| Crystal | Symmetry | Case | Theory | Remark | Result |
|---|---|---|---|---|---|
| otherwise clean GaN(10-10) slab with a single Sc atom in the nearest like top site that has no bond to the site | - | reaction H* + H* → H2(g) (recombinative desorption) at two bonded surface atoms (Ga-H and N-H), slab model with a 1.32 nm² lateral cell | r²SCAN+rVV10 | - | R(H-H) in the transition-state geometry, new bond 1.01 Å; d(Ga–H) at the TS (bond cleaved) 2.36 Å; d(N–H) at the TS (bond cleaved) 1.41 Å; lower bound on the TS imaginary frequency 1330 cm^-1 |
| amorphous In-Ga-Zn oxide (In:Ga:Zn = 3:1:1) | - | H on metal at interstitial H (charge -1) | HSE06 on r²SCAN geometries | such values missed their lab check, which had only other elements; a learned potential made the glass; some sites aren't minima in HSE06; some sites include a lasting rearrangement of the glass; most sites probably have a lower form | ⟨abs(C_Q)⟩ of ²H over 8 sites bonded to 1 In and 1 Zn 0.059 MHz |
| amorphous phase of In-Ga-Zn-O with 2:1:3 cation stoichiometry | - | Zn atom (bonded to 4 O; 3.68 Å from the defect) at an O vacancy (charge 0; the missing O was bonded to 3 In and 1 Zn; nearest metals In at 2.2 Å, In at 2.3 Å, Zn at 2.4 Å, Zn at 3.2 Å and Zn at 3.2 Å) | LAK on r²SCAN geometries | such values missed their lab check; a learned potential made the glass; it may ionize in a larger cell; includes a lasting rearrangement of the glass | electric quadrupole interaction constant C_Q(⁶⁷Zn) -20.3 MHz |
| OH⁻ attack on a Si(GeH3)(OH)2-GeH3 cluster representing SiGe with Si–Ge bond rupture in aqueous medium | - | no further explicit solvent waters, etchant at 1 M, associative pathway | ωB97M-V/SMD//B3LYP-D4 | this method missed its lab check; with so few waters the barrier may be far off; ωB97M-V's barriers for Ge and SiGe are far above those from measured etch rates | contribution of the gas-phase electronic energy to Δ‡G at T = 25 °C 21.1 kJ mol⁻¹; continuum solvation component of the Gibbs free energy barrier at 25 °C 28.8 kJ mol⁻¹; zero-point vibrational energy (ZPVE) contribution to the Gibbs energy of activation at 25 °C -0.5 kJ mol⁻¹; thermal enthalpy contribution to the Gibbs free energy of activation at 25 °C -3.5 kJ mol⁻¹; -TΔS term in the Gibbs free energy barrier at 25 °C 8.7 kJ mol⁻¹ |
| wurtzite AlN | - | nitrogen interstitial adjacent to a nitrogen interstitial, charge 0, C1 symmetry, local vibrational mode: the highest of 3, mainly a stretch of N-N | HSE06 at r²SCAN's lattice | - | mode frequency (harmonic) 1605 cm^-1 |
| NH3-assisted hydrolysis of the Si-H bond in Si(GeH3)3-H, a SiGe cluster model, in water | - | plus 3 explicit H2O, etchant conc. 1 M, proceeding associatively | r²SCAN-D4/SMD//B3LYP-D4 | this method missed its lab check | G(reactant complex) − G(separated reactants) at 25 °C 30.6 kJ mol⁻¹; ΔG‡(TS1) vs. separated reactants (Si–O formation + H transfer, 25 °C) 77.7 kJ mol⁻¹; G_rel of the intermediate (adduct, 25 °C, separated reactants as reference) 61.2 kJ mol⁻¹; ΔG‡ of TS2 (Si–H scission with H transfer, 25 °C) measured from the separated reactants 89.7 kJ mol⁻¹; relative free energy of the product complex (PC) at 25 °C, with the sum of the isolated reactants set to zero -36.8 kJ mol⁻¹ |
| amorphous In2O3 | - | O atom (bonded to 4 In; 3.13 Å from the defect) (the lower in coupling of 2 such) at interstitial H (charge -1; as a hydroxyl; nearest metals In at 2.5 Å, In at 2.6 Å, In at 2.7 Å, In at 2.9 Å and In at 3.0 Å) | DFT (r2SCAN) | such values missed their lab check; a learned potential made the glass; it may ionize in a larger cell; metals trap two of the electrons, and in HSE06 such forms are almost never as stable as charge +1 | electric quadrupole coupling constant C_Q of the O-17 nucleus -2.87 MHz; EFG asymmetry parameter η 0.74 |
| clean Pt(111) | - | F atom (bonded to C; one of 6 alike) of intact adsorbed hexafluoroacetylacetone (enol), adsorbed at a surface density of 0.94 × 10¹⁴ per cm² | r²SCAN ΔSCF on r²SCAN+rVV10 geometries | not checked against measurements | core-level F 1s binding-energy shift (relative to F bonded to C in gaseous Hhfac, a mean over 6 such atoms, after adding the adsorbate-free surface's work function) -1.89 eV; initial-state part of the F 1s shift (relative to F bonded to C in gaseous Hhfac, a mean over 6 such atoms, after adding the adsorbate-free surface's work function) -0.01 eV; final-state (screening) part of the F 1s shift (relative to F bonded to C in gaseous Hhfac, a mean over 6 such atoms, after adding the adsorbate-free surface's work function) -1.88 eV |
| gaseous Pt(C2H4)(CO)2 | - | name: dicarbonyl(ethylene)platinum | binary-encounter-Bethe (BEB) theory on G0W0 levels//ωB97X-D3(BJ) | not checked against measurements | total electron-impact ionization cross section Q_ion(70 eV) 18.5 Å²; total electron-impact ionization cross section Q_ion(100 eV) 18.3 Å²; total electron-impact ionization cross section Q_ion(200 eV) 15.0 Å²; total electron-impact ionization cross section Q_ion(500 eV) 9.03 Å²; total electron-impact ionization cross section Q_ion(1000 eV) 5.54 Å² |
| hydroxylated (101) face of α-cristobalite SiO2 with 4.9 OH nm⁻² present as single silanols | - | band of the Si-O stretch of OH bonded to Si (mixed with the motion of the slab's own bonds; bend of OH bonded to Si; the higher in wavenumber of 2 such; 2 modes per cell) at the reacting site after the step O-H* + SiMe2(NMe2)2 → O-SiMe2(NMe2)* + HNMe2, computational cell 1.6 nm² in area | rev-vdW-DF2 | the product may have lower forms | d_avg of the bonds involved in the stretching mode 1.632 Å |
| monoclinic HfO2 | P21/c, #14 | tungsten on the hafnium site adjacent to the hydrogen interstitial, spin magnetic moments of 1 and 2 μB in charge states 0 and -1, respectively | DFT (r2SCAN) | the host also self-traps holes; such values missed their lab check | FWHM at 0 K of the luminescence from hole capture by a centre of charge -1 0.51 eV |
| amorphous phase of In-Ga-Zn-O with 1:3:2 cation stoichiometry | - | O atom (bonded to 1 In and 2 Ga; 3.63 Å from the defect) at interstitial H (charge -1; as H on metal; nearest metals Ga at 1.8 Å, In at 2.1 Å, Ga at 2.5 Å, Zn at 2.6 Å and Ga at 2.6 Å) | DFT (r2SCAN) | such values missed their lab check; a learned potential made the glass; usually not the lowest form at this charge | electric quadrupole coupling constant C_Q of the O-17 nucleus 4.91 MHz; EFG asymmetry parameter η 0.07 |
| H2 adsorbed on Cl-terminated Si(111), with one Cl on each top Si atom | - | adsorbed as the whole molecule, 0.87 per square nanometre | r²SCAN+rVV10 | - | q_ads (Bader, net) 0.00 e; vacuum level shift upon adsorption 0.00 eV |
| gaseous Mg(iPr)2 | - | name: diisopropylmagnesium | binary-encounter-Bethe (BEB) theory on Hartree-Fock orbitals with an ωB97M-V threshold | not checked against measurements | electron energy at the peak of the ionisation cross section 68 eV |
| exchange reaction SiH2(CH3)2(g) + AlH3(g) → SiH3CH3(g) + AlH2(CH3)(g) | - | - | ωB97X-D3(BJ) | - | r(Si–C) of the reacting bond in the first reactant 1.87 Å; Mayer's bond order for the reacting silicon-carbon bond in the first-listed reactant 1.10; Hirshfeld stockholder charge of the first reactant's silicon atom 0.34 e; internuclear distance of the reacting Al–H bond in the second reactant 1.59 Å; Mayer bond index for the Al-H bond that reacts in the second reactant 0.95; Hirshfeld charge on Al in the second reactant 0.49 e |
| reaction SiIOH* → OH* + SiI* on Mo/Si-terminated tetragonal MoSi2(110) | - | - | optB88-vdW//rev-vdW-DF2 | not checked against measurements | reaction energy for separately adsorbed reactants and products 0.16 eV |